Calculated properties

[r2SCAN meta-GGA] orthorhombic magnesium germanium nitride(210) surface: surface energy = 2.01 J/m2